DFT results

Within evGW@r2SCAN, La₂RbNaO₄ (space group P6̄m2) is found to have a calculated lowest direct band-gap energy E_dir of 6.218 eV. carbon diselenide (CSe₂) (space group Cmce) was studied in DD-r2SCANH, where its calculated lowest direct band-gap energy E_dir equals 4.365 eV. arsenic monoselenide (AsSe) (space group P2₁/c) (-2% uniaxial strain along [010]) was studied in SCAN0, where its calculated lowest direct band-gap energy E_dir equals 2.894 eV. C₄H₄FN₃O (space group P2₁/c) (at 2 GPa) was studied in HSE06+D3, where its calculated lowest direct band-gap energy E_dir equals 4.493 eV. Within HSEsol, Al₅Ga₃PAs₇ (space group Pm) (+1.6% uniaxial strain along [001], other dimensions held) is found to have a calculated lowest direct band-gap energy E_dir of 1.751 eV. Within rev-vdW-DF2, Sb₄SSe₃Te₂ (space group R3m) is found to have a calculated lowest direct band-gap energy E_dir of 0.264 eV. Ga₂ScN₃ (space group Amm2) was studied in HSE06, where its calculated lowest direct band-gap energy E_dir equals 1.978 eV. Within HSE06+D3, C₇H₉N (space group C2/c) is found to have a calculated lowest direct band-gap energy E_dir of 5.077 eV. ScBiCu₂Se₄ (space group I4̄2m) was studied in vdW-DF3-opt2, where its calculated lowest direct band-gap energy E_dir equals 1.166 eV. Within r2SCAN+D3(BJ), aluminum monotelluride (AlTe) (space group C2/m) is found to have a calculated lowest direct band-gap energy E_dir of 1.971 eV. Pb₄Cd₂I₁₁Br (space group Pm) was studied in DD-r2SCANH+SOC, where its calculated lowest direct band-gap energy E_dir equals 2.626 eV. Within DD-r2SCANH, C6H4S4 (space group P-1) is found to have a calculated lowest direct band-gap energy E_dir of 3.628 eV. HfZrMg₂N₄ (space group P2/m) was studied in EV93, where its calculated lowest direct band-gap energy E_dir equals 1.320 eV. Within HSE06+D3, CS2 (space group P42/mnm) is found to have a calculated lowest direct band-gap energy E_dir of 4.076 eV, an elastic stiffness constant C11 of 2.16 GPa, an elastic stiffness constant C12 of 2.26 GPa, an elastic stiffness constant C13 of 3.41 GPa, an elastic stiffness constant C33 of 5.88 GPa and an elastic stiffness constant C44 of 1.15 GPa. In₂AgLiSe₄ (space group I4̄) (-1% biaxial strain in the (100) plane) was studied in PBE0, where its calculated lowest direct band-gap energy E_dir equals 2.436 eV. Hg₂MgTe₃ (space group Cc) was studied in PBEsol, where its calculated lowest direct band-gap energy E_dir equals 0.234 eV. NbKS₂ (space group P6̄m2) was studied in WC, where its calculated lowest direct band-gap energy E_dir equals 1.365 eV. Zn3Ga3Si2TaO14 (space group P321) was studied in PBE0, where its calculated lowest direct band-gap energy E_dir equals 5.387 eV. C28H16N2 (space group C2/c) (+3.6% shear strain between [010] and [001]) was studied in rVV10 (remark: doubtful: the cell isn't fully relaxed), where its calculated lowest direct band-gap energy E_dir equals 1.495 eV. AlInHg₂Cl₄ (space group Cm) was studied in LDA, where its calculated lowest direct band-gap energy E_dir equals 1.106 eV. Within HSE06, ScCa₃NSb₂ (space group Immm) is found to have a calculated lowest direct band-gap energy E_dir of 0.793 eV. Bi₂NiCs₂ (space group Cmcm) (on the lattice of Cs2PdBi2) was studied in r2SCANh, where its calculated lowest direct band-gap energy E_dir equals 1.302 eV. Sn₂Te₃ (space group P1) (+0.5% biaxial strain in the (001) plane) was studied in SOGGA, where its calculated lowest direct band-gap energy E_dir equals 0.525 eV. Within optB88-vdW, scandium(III) sulfide (Sc₂S₃) (space group Fddd) (+1.6% uniaxial strain along [001]) is found to have a calculated lowest direct band-gap energy E_dir of 1.052 eV. In experiments on unstrained Sc2S3 (Fddd), the band gap is 2.8 eV. PbZn2STe2 (space group Imm2) was studied in GW (G0W0@r2SCAN), where its calculated lowest direct band-gap energy E_dir equals 2.025 eV. Si4Ge3Sn (space group Pmm2) (+4.5% biaxial strain in the (010) plane) was studied in B3LYP (remark: doubtful), where its calculated lowest direct band-gap energy E_dir equals 1.158 eV. HgPb₅Se₆ (space group C2/m) was studied in r2SCAN, where its calculated lowest direct band-gap energy E_dir equals 1.061 eV. zinc oxide (ZnO) (space group R3m) was studied in HSE06, where its calculated lowest direct band-gap energy E_dir equals 2.447 eV. As measured, ZnO (hexagonal, P63mc) has a band gap of 3.3 eV. Within r2SCAN+D3(BJ), LaFCl₂ (space group P6₃/mmc) (-0.8% biaxial strain in the (0001) plane) is found to have a calculated lowest direct band-gap energy E_dir of 4.902 eV. SrCaY4O8 (space group Amm2) (+2.4% biaxial strain in the (001) plane, other dimensions held) was studied in HSE06, where its calculated lowest direct band-gap energy E_dir equals 4.821 eV. Within mTASK, Ga₆Sr₄O₁₂S (space group I4̄3m) is found to have a calculated lowest direct band-gap energy E_dir of 5.179 eV. Within r2SCAN, Li2HgSiS2Se2 (space group Fmm2) is found to have a calculated lowest direct band-gap energy E_dir of 1.894 eV.